{"formula": "V2CrRe", "sg": "Fm-3m", "case": "(311) surface", "xc": "DFT (r2SCAN)", "electron work function [eV]": 3.90}
{"formula": "Hg3 Zr5 (001)", "sg": "I4/mcm", "xc": "DFT (r2SCAN)", "electron work function [eV]": 3.76}
{"formula": "hcp Y", "sg": "P63/mmc", "case": "(20-23) surface", "xc": "DFT (r2SCAN)", "electron work function [eV]": 2.95, "measured": "Y (P63/mmc): work function 3.07 eV (thermionic)"}
{"formula": "As1 Nb1 Ti1 (112)", "sg": "Pnma", "xc": "DFT (r2SCAN)", "electron work function [eV]": 3.94}
{"formula": "Pd1 Si1 (100)", "sg": "P2₁3", "xc": "DFT (r2SCAN)", "electron work function [eV]": 4.75}
{"formula": "Hf2 N3 Ti1 (011̄1)", "sg": "P3̄m1", "xc": "DFT (r2SCAN)", "electron work function [eV]": 3.31}
{"formula": "Cd2 Mg2 Pd1 (107)", "sg": "I4/mmm", "xc": "DFT (r2SCAN)", "electron work function [eV]": 4.03}
{"formula": "Os1 Ta2 W1 (110)", "sg": "Fm3̄m", "xc": "DFT (r2SCAN)", "electron work function [eV]": 4.80}
{"formula": "V2Ru3Be", "sg": "P-3m1", "case": "(11-20) surface", "xc": "DFT (r2SCAN)", "electron work function [eV]": 4.86}
{"formula": "NbIr", "sg": "Pmma", "case": "(311) surface", "xc": "DFT (r2SCAN)", "electron work function [eV]": 4.44}
{"formula": "antiperovskite Sc₃InN (111)", "xc": "r2SCAN+rVV10", "electron work function [eV]": 4.30}
{"formula": "Pt3 Zr5 (0001)", "sg": "P6₃/mcm", "xc": "DFT (r2SCAN)", "electron work function [eV]": 3.59}
{"formula": "Cu2 Ga3 Hf2 (001)", "sg": "I4/mmm", "xc": "DFT (r2SCAN)", "electron work function [eV]": 3.90}
{"formula": "Sc2NiIn2Sn4", "sg": "Cmmm", "case": "(151) surface, no spin", "xc": "r2SCAN+rVV10", "electron work function [eV]": 4.22}
{"formula": "Be2 Ru1 Zn1 (111)", "sg": "P4/mmm", "xc": "DFT (r2SCAN)", "electron work function [eV]": 5.00}
{"formula": "C1 Hf6 N1 (21̄1̄2)", "sg": "P3̄1c", "xc": "DFT (r2SCAN)", "electron work function [eV]": 3.92}